Simulation summary

We ran r2SCAN+rVV10 on AgZn3InS5 (No. 1) and found that its density is 4.54 g/cm³, its energy above competing phases is 13 meV/atom and its cohesive energy is 3.42 eV/atom.
We ran r2SCAN+rVV10 on Nb2InB (No. 194) and found that its density is 7.89 g/cm³, its energy above competing phases is 27 meV/atom, its cohesive energy is 6.10 eV/atom and its states at Fermi level is 0.24 per eV per atom.
We ran r2SCAN on W7Mo24Zn (No. 225) and found that its density is 12.12 g/cm³, its energy above competing phases is 22 meV/atom, its cohesive energy is 6.00 eV/atom and its states at Fermi level is 0.49 per eV per atom.
When Ba2IrO4 (No. 139) is calculated with r2SCAN, the density is 8.19 g/cm³, the energy above competing phases is 14 meV/atom, the cohesive energy is 5.35 eV/atom and the states at Fermi level is 0.38 per eV per atom.
We ran r2SCAN on Au2Ga2Sb (No. 194) and found that its density is 10.36 g/cm³, its energy above competing phases is 56 meV/atom, its cohesive energy is 3.13 eV/atom and its states at Fermi level is 0.34 per eV per atom.
We ran r2SCAN+rVV10 on SnP2S6 (No. 146) and found that its density is 3.04 g/cm³, its energy above competing phases is -48 meV/atom and its cohesive energy is 3.60 eV/atom.
When CoPt5 (No. 123) is calculated with r2SCAN, the density is 19.51 g/cm³, the energy above competing phases is 34 meV/atom, the cohesive energy is 5.59 eV/atom and the states at Fermi level is 1.07 per eV per atom.
We ran r2SCAN on K3V5O14 (No. 157) and found that its density is 3.02 g/cm³, its energy above competing phases is -12 meV/atom and its cohesive energy is 5.51 eV/atom.
When CsNaTiO3 (No. 63) is calculated with r2SCAN, the density is 4.43 g/cm³, the energy above competing phases is -2 meV/atom and the cohesive energy is 5.14 eV/atom.
When Lu3SbO7 (No. 63) is calculated with r2SCAN+rVV10, the density is 9.16 g/cm³, the energy above competing phases is -31 meV/atom and the cohesive energy is 6.59 eV/atom.
When Al9As8N (No. 1) is calculated with r2SCAN, the density is 3.76 g/cm³, the energy above competing phases is 107 meV/atom and the cohesive energy is 3.97 eV/atom.
When TiMoN2 (No. 187) is calculated with HSE06, the density is 7.49 g/cm³.